Simulation summary

At the DFT-PBEsol level, Pt3PdIr4 in I4/mmm, tetragonal (at the lattice parameters of Co4PdPt3) shows a lowest optical phonon at the zone centre (negative if imaginary) of 103.0 cm⁻¹.
At the DFT-r2SCAN level, PbSnSi in P-3m1, trigonal shows a lowest optical phonon at the zone centre (negative if imaginary) of 23.38 cm⁻¹.
At the rVV10 level, ordered InTe0.5Se0.5 in Cm, monoclinic (remark: doubtful: it relaxed to a cell whose proportions differ from the given one's by over 8%) shows a lowest optical phonon at the zone centre (negative if imaginary) of 48.12 cm⁻¹.
At the DFT-r2SCAN level, SrCu2F6 in P-31m (remark: doubtful: the result may have an error that comes from the set-up or the analysis) shows a lowest optical phonon at the zone centre (negative if imaginary) of -1737 cm⁻¹.
According to r2SCAN+D3(BJ), NaVOCl4 in C2 (on the lattice of NaTaOCl4) has a lowest optical phonon at the zone centre (negative if imaginary) of -34.79 cm⁻¹.
According to DFT-PBEsol, RbKTl2Cu4Te4 in C2/m has a lowest optical phonon at the zone centre (negative if imaginary) of 28.98 cm⁻¹.
At the DFT-r2SCAN level, CdSnGeZnSe4 in Pm, monoclinic shows a lowest optical phonon at the zone centre (negative if imaginary) of 44.42 cm⁻¹.
At the SOGGA level, BaFe2C2 in I4/mmm (-1.5% biaxial strain in the (001) plane) shows a lowest optical phonon at the zone centre (negative if imaginary) of 95.84 cm⁻¹.
At the SevenNet-l3i5 (machine-learned potential) level, Ag2YLaSr2Se6 in Cm, monoclinic shows a lowest optical phonon at the zone centre (negative if imaginary) of 18.71 cm⁻¹.
At the DFT-PBEsol level, K3AuO in Pm-3m shows a lowest optical phonon at the zone centre (negative if imaginary) of 45.62 cm⁻¹.
At the DFT-PBEsol level, BiVNbTi in I4/mmm, tetragonal (-1% (100) biaxial strain) shows a lowest optical phonon at the zone centre (negative if imaginary) of 73.78 cm⁻¹.
According to DFT-HSE06, Ag2BC2 in I4/mmm has a lowest optical phonon at the zone centre (negative if imaginary) of 48.30 cm⁻¹.